Computed values

Formula	Space group	System	Method	Remark	Energy of formation [eV/atom]
ZrTiGeSi3	C2	-	WC	doubtful: it includes the strain energy of another functional's geometry	-0.6
orthorhombic B8P6SbAs	Amm2	-	PBEsol	doubtful: it relaxed to a cell whose proportions differ from the given one's by over 8%	-0.2
tetragonal Mo4Cr	I4/m	-	PET-OMat-S (machine-learned potential)	-	0.1
monoclinic Mo2Ge3	C2/m	-	PBEsol	-	0.0
orthorhombic SrPdIn	Pnma	-	vdW-DF-cx	doubtful: it includes the strain energy of another functional's geometry	-0.7
Al3B2P4As	Cm	-	r2SCAN-L	doubtful: it includes the strain energy of another functional's geometry	-0.4
tetragonal InSn2	I4/mmm	-	LDA+SOC	doubtful: it includes the strain energy of another functional's geometry	0.0
orthorhombic TaTi2Cr3P3	Amm2	-	r²SCAN	-	-0.9
MgZnSiO4	Cm	-	r²SCAN	-	-2.5
tetragonal Hf5Co4Pd	P4/mmm	-	LDA	doubtful: it includes the strain energy of another functional's geometry	-0.4
orthorhombic Pd4Ge	Cmmm	-	rev-vdW-DF2	doubtful: it includes the strain energy of another functional's geometry	-0.3
orthorhombic Hf2ZrN	Cmmm	-	SevenNet-l3i5 (machine-learned potential)	-	-0.9
Ta4CrW3N4	I4mm	-	PBEsol	-	-0.8
monoclinic Co2PtNi3Al6	P2/m	-	r²SCAN	-	-0.7
PtNi3Si4	P21/m	-	HSE06	doubtful: it includes the strain energy of another functional's geometry	-0.6
monoclinic calcium metatantalate	C2/m	-	TM	doubtful: it includes the strain energy of another functional's geometry	-3.0
rhombohedral MnFe4Co2	R3m	-	SevenNet-0 (machine-learned potential)	-	0.0
monoclinic AgCuAlGaSe4	Pm	-	HSE06	-	-0.7
Ni6SiS2	I4mm	-	MACE-MPA-0 (machine-learned potential)	-	-0.4
triclinic In6TeSe3S4	P1	-	LDA	doubtful: it includes the strain energy of another functional's geometry	-0.6
monoclinic TaMoS2Se2	P2/m	-	N12	doubtful: it includes the strain energy of another functional's geometry	-0.8
trigonal RhPCl2	P3m1	-	r2SCAN+D3(BJ)	-	-1.0
trigonal Mn2AlO6	P-31m	-	HSE06	doubtful: it includes the strain energy of another functional's geometry	-1.8
TaMoS3Se	Pmc21	-	r2SCAN+D3(BJ)	-	-1.1
monoclinic Ti3RhCo4Ir4	P2/m	-	PBEsol	-	-0.5
tetragonal MgNiN	P4/mmm	-	HSE06	doubtful: it includes the strain energy of another functional's geometry	-0.4
cubic CuGaGe	F-43m	-	PBEsol	-	0.0
BaFe2H6	P6/mmm	-	r²SCAN	-	-0.3
monoclinic NiCuS4	C2/c	2D sheet, 1L	PET-OMat-S (machine-learned potential)	doubtful: it includes the strain energy of another functional's geometry	-0.1
orthorhombic Sc3Fe4Ge2Si2	Immm	-	PET-OMat-S (machine-learned potential)	not the ground state	-0.6
orthorhombic Sr3Zn6Ga3Pb2Ge	Fmm2	-	PBEsol	-	-0.3
monoclinic Cs4IrO4	C2/m	-	r²SCAN	-	-1.3